DFT results

At the HSE06 level, the N_O-N_O associate in hexagonal lanthanum oxide (charge +3, spin 1/2, on the O site with 4 La at a mean 2.39 Å and the O site with 4 La at a mean 2.39 Å, about Ci symmetry, nucleus: La with 6 O at 2.34 to 2.64 Å and 1 N at 2.99 Å, 2.99 Å from the atom with the most spin, mean of 2 alike) (remark: the isotropic part lacks core polarization) shows a principal ¹³⁹La hyperfine value (smallest in size) of -3.00 MHz, a principal ¹³⁹La hyperfine value (middle in size) of -3.39 MHz and a principal ¹³⁹La hyperfine value (largest in size) of -3.91 MHz. According to HSE06, the Nb_Zr-La_Zr associate in monoclinic zirconia (P21/c, monoclinic) (charge +1, spin 1/2, about C1 symmetry, nucleus: La with 7 O at 2.31 to 2.43 Å, part of the defect, 4.39 Å from the atom with the most spin) (remark: a lower, rearranged state exists; the isotropic part lacks core polarization) has a principal ¹³⁹La hyperfine value (smallest in size) of 79.5 MHz, a principal ¹³⁹La hyperfine value (middle in size) of 80.2 MHz and a principal ¹³⁹La hyperfine value (largest in size) of 190 MHz.